Computed values

cubic KNbO3 (space group Fd-3m, #227), Rb on the K site, 1 out of 8 by SCAN (remark: doubtful: it includes the strain energy of another functional's geometry) => substitution energy E_sub 0.12 eV
Zr2Ga (space group P63/mmc) by GAM => density of states N(E) averaged over approximately E_F ± 0.2 eV 0.942 states/eV per atom
orthorhombic La2ScIr4Ga3 (space group C222), La-site Ba (Ba_La), 1 in 6 by r2SCAN => density of states N(E) averaged over approximately E_F ± 0.4 eV 0.506 states/eV per atom
TiNi6Zn (space group P4/mmm), neutral Zn vacancy, 32-atom cell, from the pure elements by r2SCAN => E_form 2.36 eV
YAlSi (space group P31m), neutral O interstitial, 27-atom cell by HSE06 => density of states N(E) averaged over approximately E_F ± 0.4 eV 0.318 states/eV per atom
hexagonal Ba3CrN3 (space group P63/m), (0001) face, 10.8 Å film by r2SCAN+rVV10 => E_surf 0.71 J/m2
monoclinic MgSnZn2O4 (space group Cm), (010) face, 8.4 Å film by HSE12 => electron affinity (EA) 2.53 eV
PtPd5As (space group P4/mmm) by HISS => density of states N(E) averaged over approximately E_F ± 0.4 eV 0.399 states/eV per atom
cubic TaRuCoGa (space group F-43m), (110) face, 8.5 Å film by PBEsol => magnetic moment per atom 0.00 μ_B/atom
Ge14Sb2Se19 (space group P1), middle pair by HSE06 (remark: doubtful: it includes the strain energy of another functional's geometry) => pair binding energy (negative = bound) 0.397 eV
tetragonal Co2Pt (space group I41/amd), (001) face, 11.0 Å film by PBEsol+DMFT => largest paramagnetic-state d-shell local moment at long times 1.580 μ_B, largest instantaneous d-electron local moment 1.890 μ_B, mass enhancement m*/m 3.417
orthorhombic IrRh2Co4 (space group Imm2) by PBEsol => a 2.602 Å, unit-cell parameter b 3.572 Å, cell parameter along the c axis 18.01 Å, ρ 12.57 g/cc, average nearest-neighbor distance 2.473 Å, average distance between Ir and its 12 nearest neighbours 2.603 Å